Calculated properties

Crystal & Space group & System & Theory & Remark & Result \\
\hline
ordered CdS$_{0.875}$Se$_{0.125}$ & Pmm2 & neutral S monovacancy ($\mathrm{V_{S}}$) (site 2 of 5), supercell of 32 atoms & HSE12 & - & calculated widest gap near the Fermi level 2.230 eV; calculated gap between filled and empty levels 2.230 eV \\
Al3 Ga4 In1 Se8 & P3m1 & Ge-on-Al substitution ($\mathrm{Ge_{Al}}$) (site 1 of 3), 1 of 12 replaced & HISS & - & calculated gap between filled and empty levels 0.000 eV \\
AgZnPO4 & I-4 & - & SevenNet-0 (machine-learned potential) & - & shear modulus (Hill average) 17.59 GPa; Young's modulus (Hill average) 48.62 GPa; elastic constant C11 98.39 GPa; elastic constant C12 54.42 GPa; elastic constant C13 60.59 GPa; elastic constant C33 74.38 GPa \\
Cd1 Hg4 Te8 Zn3 & Cmm2 & - & r2SCAN & - & lattice constant a 9.021 Å; lattice constant b 9.023 Å; lattice constant c 12.86 Å \\
(11$\bar{2}$0)-oriented B3 Ga1 N3 P1 surface & P3m1 & 7.2 Å thin film & HSE06 & - & calculated band gap 1.46 eV \\
Ga1 N1 Ti3 & P4/mbm & - & r2SCAN+SOC & doubtful: it includes the strain energy of another functional's geometry & formation energy -1.11 eV per atom \\
(110)-oriented Al1 Au3 Mn2 surface & P4mm & 4.8 Å thin film & HSE06 & - & net magnetic moment 1.50 μB per atom \\
As1 Ga4 In2 N5 & P3 & neutral In monovacancy ($\mathrm{V_{In}}$) (4-fold site), pure-element reservoirs, 36-atom supercell & vdW-DF & doubtful: it includes the strain energy of another functional's geometry & formation energy 5.23 eV \\
C3 Nb1 Ta1 W2 & R3m & Si-on-C substitution ($\mathrm{Si_{C}}$) (site 3 of 3), 1 of 12 replaced & SOGGA & - & density of states within about 0.4 eV of the Fermi level 0.442 states/eV per atom \\
In5 Ru1 Y1 & P4/mmm & - & vdW-DF3-opt1 & - & density of states within about 0.4 eV of the Fermi level 0.423 states/eV per atom \\
Ca1 Ge2 Pt4 & P4$_2$/mnm & neutral Ge self-interstitial ($\mathrm{Ge_{i}}$), pure-element reservoirs, 28-atom supercell & r2SCAN & - & formation energy 2.39 eV \\
Al7 As3 P3 Sb1 & Imm2 & neutral Sb on the As site ($\mathrm{Sb_{As}}$) (site 1 of 3), supercell of 28 atoms & LDA & - & calculated widest gap near the Fermi level 0.802 eV; calculated gap between filled and empty levels 0.802 eV \\
Ti2Ir6B & Fm-3m & neutral B vacancy, 36-atom cell, from the pure elements & r2SCAN+SOC & doubtful: it includes the strain energy of another functional's geometry & formation energy 0.09 eV \\
ordered Hf$_{0.5}$Ti$_{0.5}$Al$_2$ & F$\bar{4}$3m & Ga-on-Al substitution ($\mathrm{Ga_{Al}}$), 1 of 32 replaced & PBEsol & - & substitution energy -0.11 eV \\
(010)-oriented Ag5 Au7 surface & C2/m & 13.0 Å thin film & HSE06 & - & calculated band gap 0.00 eV \\
(11$\bar{2}$0)-oriented Ag1 Co3 Cu2 surface & P3m1 & 5.1 Å thin film & HSE06 & - & density of states within about 0.2 eV of the Fermi level 0.270 states/eV per atom; spin polarisation near the Fermi level -0.95 % \\
In$_2$Ge$_2$O$_7$ (indium digermanate) & Fd$\bar{3}$m & Te-on-Ge substitution ($\mathrm{Te_{Ge}}$), 1 of 8 replaced & HSE06 & - & substitution energy 3.75 eV \\
Cd2 P3 Sb1 Sn2 & C2 & Se-on-P substitution ($\mathrm{Se_{P}}$) (site 2 of 2), 1 of 12 replaced & r2SCAN & doubtful & substitution energy -0.09 eV \\
Ag1 Cu2 Sb2 Sr1 & P$\bar{3}$m1 & K-on-Sr substitution ($\mathrm{K_{Sr}}$), 1 of 4 replaced & HSE06 & - & substitution energy 1.66 eV \\
Se4 Sn1 Ti1 & P$\bar{1}$ & - & TM & doubtful: the cell's symmetry or starting geometry may have kept it from a lower structure & density of states within about 0.4 eV of the Fermi level 0.323 states/eV per atom \\
Cd1 Se2 Te3 Zn4 & Cm & - & r2SCAN+D3(BJ)-ATM+SOC & doubtful: it includes the strain energy of another functional's geometry & formation energy -0.63 eV per atom \\
Mg1 O4 Sn3 & C2/m & - & rVV10 & - & shear modulus (Hill average) 17.38 GPa; Young's modulus (Hill average) 44.61 GPa; Poisson's ratio (Hill average) 0.283 \\
Co1 Ni1 Pt2 & P$\bar{1}$ & - & SevenNet-l3i5 (machine-learned potential) & - & elastic Debye temperature 298.8 K \\
(001)-oriented Ga6 Mg5 Zn1 surface & Immm & 6.3 Å thin film & HSE06 & - & density of states within about 0.2 eV of the Fermi level 0.391 states/eV per atom \\
(010)-oriented Ag1 Ca1 Ge2 surface & P2$_1$/m & 8.5 Å thin film & PBEsol & - & density of states within about 0.2 eV of the Fermi level 0.453 states/eV per atom \\
(10$\bar{1}$0)-oriented Ge1 Os1 Sc1 surface & P$\bar{6}$2m & 12.0 Å thin film & HSEsol & - & calculated band gap 0.00 eV \\
Eu1 Pd3 & - & thin film exposing the (111) face, t ≈ 7 Å, outermost Eu atoms replaced with Y & PBEsol & - & density of states within about 0.2 eV of the Fermi level 1.262 states/eV per atom; spin polarisation near the Fermi level 62.58 %; largest spin moment on one atom 6.394 μB \\
MnFe5Ni4 & P4mm & - & PBEsol & - & transverse speed of sound in a polycrystal 3.132 km/s; elastic Debye temperature 472.6 K \\
rock-salt PbTe & Fm-3m & Hf substituting for Pb, 1 in 16 & LDA & doubtful: the moment doesn't fit the electron count, so bands are partly filled on this k-mesh & net spin moment of the cell 0.615 μB; largest spin moment on one atom 0.148 μB \\
HfCoIn5 & P4/mmm & neutral Hf-on-Co antisite, 28-atom cell, from the pure elements & r2SCAN & - & formation energy 1.45 eV \\
Al2 As7 Ga6 Sb1 & Cm & - & HSE06 & - & formation energy -0.46 eV per atom \\
CaFeO3 & Pnma & (100) surface, 10.5 Å film & r2SCAN+rVV10 & - & surface energy 1.24 J/m² \\